Calculated properties

A surface Hf atom (bonded to 6 O, and to Cl of the adsorbate; 1.8 Å below the adsorbate-free surface's top heavy atom; one of 2 alike) beside intact adsorbed InCl3 on HfO2(-111) (monoclinic, hydroxylated, 2.3 terminal OH nm⁻² + 2.3 bridging OH nm⁻²) (coverage 0.76 per nm²) was studied in HSE06 ΔSCF on r2SCAN+rVV10 geometries (remark: its lab check passed, but had no case like this; less sure for a transition metal in a compound), where its Hf 4f7/2 CLS relative to the substrate component equals 0.11 eV.